Calculated properties

At the DFT-r2SCAN level, an O atom (bonded to 2 In and 1 Zn; 2.67 Å from the defect) at an O vacancy (charge +2; the missing O was bonded to 1 In, 1 Ga and 1 Zn; nearest metals Zn at 2.3 Å, Ga at 2.7 Å, In at 3.0 Å, In at 3.1 Å and Ga at 3.4 Å) in amorphous 2:1:2 indium-gallium-zinc oxide (remark: such values missed their lab check; a learned potential made the glass) shows a ¹⁷O C_Q of 5.46 MHz and an electric field gradient asymmetry parameter of 0.54.

According to ωB97M-V//r2SCAN+rVV10, the reaction [C6H13S]* + HfCl4 → Cl* + [C6H13S]HfCl3 at a full inhibitor layer of hexanethiol (bound by HexSH + OH* → C6H13S* + H2O; 4.2 per nm²), less one molecule per cell, on amorphous HfO2 with 6.7 OH/nm² (1.19 nm² supercell) (remark: not checked against measurements; a lower path may exist; from a constrained structure, not a true saddle; one patch of a glass that a learned potential made; the products lie above the transition state; the top may be a constrained point on the way into the layer) has a ΔETS (vs. separated reactants) of -0.72 eV.

At the DFT-r2SCAN level, Pca2_1 Hf0.5Zr0.5O2:(Al,Ge) with 6.25% Al and 3.12% Ge on the cation sublattice and 1.56% charge-compensating V_O on the O sublattice (σ = 0, Zr15Hf14Al2GeO63 SQS (one configuration), monodomain, direction 1 = longest axis, direction 3 = +P defined from the fluorite structure) (remark: not checked against measurements) shows an e33 of -1.50 C/m2, an e31 of -2.24 C/m2, an e32 of -1.73 C/m2, an e15 of -0.33 C/m2 and an e24 of 0.91 C/m2.

According to transition-state theory on rev-vdW-DF2//r2SCAN+rVV10, the reaction N-H* + Hf(NMe2)4 → N-Hf(NMe2)3* + HNMe2 (Hf(NMe2)4 = tetrakis(dimethylamido)hafnium) at a full inhibitor layer of hexafluoroacetylacetone (enol) (bound by Hhfac + NH2* → C5HO2F6* + NH3; 1.7 per nm²), less one molecule per cell, on amorphous Si3N4 with 4.3 NH2 and 4.3 NH per 100 Å² of surface (1.16 nm² supercell, gas pressure 10 Pa) (remark: not checked against measurements; its edge-sharing tetrahedra may be unusually reactive; one patch of a glass that a learned potential made; the slab has a lower form; with estimated vibrations) has an Arrhenius activation energy of the reaction from the adsorbed state at 250 °C of 0.53 eV, a decadic logarithm of the rate coefficient in s⁻¹ for reaction out of the adsorbed state at 250 °C of 5.7, a base-10 logarithm of the reverse rate coefficient in s⁻¹ at 250 °C of 8.9 and a log10 of the reactive sticking probability at 250 °C of -5.8.